Simulation summary

r²SCAN predicts that the Ti2VO5(10-1) surface in C2/c has a VBM depth below vacuum of 4.53 eV.
r²SCAN predicts that the Zn3BeS4(102) surface in I-42m has a VBM depth below vacuum of 6.44 eV.
r2SCAN+rVV10 gives the MnAs2Se4(0001) surface in R-3m a VBM depth below vacuum of 5.08 eV.
r²SCAN gives the (001) surface of CuGa2AsS2 in I-4m2 a VBM depth below vacuum of 5.02 eV.
r²SCAN predicts that the KAsSe2(010) surface in Cc has a VBM depth below vacuum of 4.72 eV.
r²SCAN predicts that the (102) face of tetragonal chalcocite (Cu2S) has a VBM depth below vacuum of 4.58 eV.
r²SCAN predicts that the (100) surface of BiScO4 in Cmmm has a VBM depth below vacuum of 7.77 eV.
r2SCAN+rVV10 gives the CsNbN2(111) surface in Fd-3m a VBM depth below vacuum of 2.77 eV.
r²SCAN gives the TlB15As8P8(10-1) surface in C2 a VBM depth below vacuum of 5.04 eV.
r2SCAN+U gives the Mn3TeO6(0001) surface in R-3 a VBM depth below vacuum of 4.44 eV.
r2SCAN+rVV10 predicts that the Na2AgP(100) surface in Cmcm has a VBM depth below vacuum of 2.73 eV.
r2SCAN+rVV10 predicts that the Cr2ZrO8(0001) surface in P-3m1 (spin-paired calculation) has a VBM depth below vacuum of 8.88 eV.
r2SCAN+U gives the CuMnTe4O10(110) surface in P42/nbc a VBM depth below vacuum of 7.23 eV.
r²SCAN gives the Ga2SnTe(110) surface in I-42d a VBM depth below vacuum of 4.64 eV.
r²SCAN gives the beta-VTeO4(100) surface in P21/c a VBM depth below vacuum of 5.95 eV.
r2SCAN+rVV10 predicts that the Zn2TeSe(11-20) surface in P3m1 has a VBM depth below vacuum of 5.47 eV.
r2SCAN+rVV10 gives the wurtzite-stannite Li2CdGeS4(010) surface a VBM depth below vacuum of 6.28 eV.
r²SCAN gives the Ti2V4O9(01-12) surface in P-3c1 a VBM depth below vacuum of 3.90 eV.
r²SCAN gives the Ba3Hf2Se7(001) surface in I4/mmm a VBM depth below vacuum of 4.43 eV.
r2SCAN+rVV10 gives the SrUF6(100) surface in Fm-3m a VBM depth below vacuum of 4.70 eV.
r2SCAN+rVV10 predicts that the TlSe-type TlInSe2(110) surface has a VBM depth below vacuum of 4.63 eV.
r2SCAN+rVV10 gives the C6O2N4F6(100) surface in P21/c a VBM depth below vacuum of 8.11 eV.
r2SCAN+rVV10 gives the CuAu-ordered InGaSb2(112) surface a VBM depth below vacuum of 4.71 eV.
r²SCAN gives the alpha-SrGeO3(10-1) surface a VBM depth below vacuum of 6.63 eV.